Simulation summary

rev-vdW-DF2//r2SCAN+rVV10 gives the reaction Ru(EtCp)2 → Ru(EtCp)* + EtCp* (Ru(EtCp)2 = bis(ethylcyclopentadienyl)ruthenium) at a full inhibitor layer of butyltrihydroxysilane (bound by Si(nBu)(OH)3 → SiC4H11O3* + ½ H2; 5.4 per nm²) on bare Cu(111) slab (supercell area of 1.48 nm²) (remark: not checked against measurements; a surface atom is drawn up, over an unknown barrier; from a constrained structure, not a true saddle; the reference layer relaxed to a lower form) a transition-state energy relative to the separated reactants of 4.21 eV and a ΔE‡ (from the adsorbed state) of 4.65 eV.

r2SCAN+rVV10 predicts that Mo(CO)6 adsorbed on a full inhibitor layer of ethanol (bound by EtOH → C2H5O* + ½ H2; 6.7 per nm²) on bare (100) face of TiN (supercell area of 1.78 nm²) (remark: its electronic state is in doubt) has a minimum interatomic distance between C of the adsorbed molecule and H of the inhibitor layer of 2.79 angstrom, a Mo height of the precursor above the pristine layer's top heavy atom of 4.1 angstrom and a net molecular charge in the adsorbed state (Bader partitioning) of -0.01 e.

transition-state theory on ωB97M-V//r2SCAN+rVV10 gives the reaction O-H* + MoF6 → O-MoF5* + HF (with that O pulled off the surface) on OH-terminated monoclinic HfO2(-111) (2.3 terminal and 2.3 bridging OH nm⁻²) (1.31 nm² periodic slab, gas held at 10 Pa) (remark: r2SCAN+rVV10 missed its lab check on sticking probabilities; a lower path may exist; includes a rearrangement of the surface; the adsorbed and transition states count from slightly different forms of the surface; the adsorbed molecule has a nearly broken bond; with estimated vibrations) a log10 of the net turnover frequency in s⁻¹ at 150 °C, neglecting competing reactions of 4.2, a log10 of the net turnover frequency in s⁻¹ at 250 °C, neglecting competing reactions of 4.2, a log10 of the net turnover frequency in s⁻¹ at 350 °C, neglecting competing reactions of 4.2 and a log10 of the net turnover frequency in s⁻¹ at 450 °C, neglecting competing reactions of 4.1.

transition-state theory on HSE06-D3(BJ)//r2SCAN+rVV10 gives bis(ethylbenzene)molybdenum adsorbed on α-cristobalite SiO2(101) surface with 4.9 Cl atoms per nm² (1.63 nm² periodic slab, gas held at 10 Pa) (remark: not checked against measurements) a log10 of the equilibrium fractional coverage by the intact molecule at 250 °C, ignoring reactions of -7.9.

transition-state theory on rev-vdW-DF2//r2SCAN+rVV10 gives the reaction O-H* + MoCl5 → O-MoCl4* + HCl at a full inhibitor layer of (dimethylamino)trimethylsilane (bound by SiMe3(NMe2) + H* → SiC3H9* + C2H7N; 2.3 per nm²) on hydroxylated rutile SnO2 (110) slab with 4.7 terminal OH/nm² and 4.7 bridging OH/nm² (1.29 nm² periodic slab, gas held at 10 Pa) (remark: not checked against measurements; a higher saddle may lie on the way; from a constrained structure, not a true saddle; sensitive to the slab's thickness; with estimated vibrations) a log10 of the net turnover frequency in s⁻¹ at 250 °C, neglecting competing reactions of -18.9, a log10 of the net turnover frequency in s⁻¹ at 400 °C, neglecting competing reactions of -14.9 and a log10 of the net turnover frequency in s⁻¹ at 550 °C, neglecting competing reactions of -12.2.

optB88-vdW//r2SCAN+rVV10 predicts that HfCl4 adsorbed on a full inhibitor layer of (dimethylamino)trimethylsilane (bound by SiMe3(NMe2) → SiC3H9* + C2H6N*; 1.2 per nm²) on W(110)-(2×1)-O (0.5 ML, threefold hollow sites) (supercell area of 1.70 nm²) (remark: not checked against measurements) has an energy of molecular adsorption, with negative values meaning bound of -1.58 eV.

transition-state theory on optB88-vdW//r2SCAN+rVV10 predicts that MoO2Cl2 adsorbed on a full inhibitor layer of (dimethylamino)trimethylsilane (bound by SiMe3(NMe2) → SiC5H14N* + ½ H2; 2.2 per nm²), less one molecule per cell, on bare Ru(10-10) slab (0.92 nm² periodic slab, gas held at 10 Pa) (remark: not checked against measurements; its electronic state is in doubt; r2SCAN+rVV10's magnetism here may be an artefact; with estimated vibrations) has a log10 of the equilibrium fractional coverage by the intact molecule at 400 °C, ignoring reactions of 0.0.

r2SCAN+rVV10 gives the reaction InCp → C5H4In* + H* (by C-H scission; InCp = (cyclopentadienyl)indium) at a full inhibitor layer of aniline (bound by aniline → C6H6N* + ½ H2; 2.6 per nm²) on bare Mo(110) slab (supercell area of 1.54 nm²) (remark: not checked against measurements; the inhibitors move aside, over an unknown barrier) a ΔEr for forming the adsorbed products from the non-interacting reactants of -0.06 eV.

transition-state theory on HSE06-D3(BJ)//r2SCAN+rVV10 gives the reaction MoO2Br* + H2 → MoHOBr(OH)* on AlN(0001) with its topmost Al atoms 75% NH2-capped and 25% NH3-capped, following MoO2Br2 chemisorption via N-H* + MoO2Br2 → N-MoO2Br* + HBr (1.00 nm² periodic slab, gas held at 10 Pa) (remark: not checked against measurements; the adsorbed and transition states count from slightly different forms of the surface; the polar slab has an unscreened field; the precursor's own reaction is doubtful; the product can fall back, so it assumes a further step that takes 1 s; the reference surface relaxed to a lower form; with estimated vibrations) a log10 of the net turnover frequency in s⁻¹ at 150 °C, neglecting competing reactions of -18.7, a log10 of the net turnover frequency in s⁻¹ at 250 °C, neglecting competing reactions of -17.0, a log10 of the net turnover frequency in s⁻¹ at 350 °C, neglecting competing reactions of -15.9 and a log10 of the net turnover frequency in s⁻¹ at 450 °C, neglecting competing reactions of -15.1.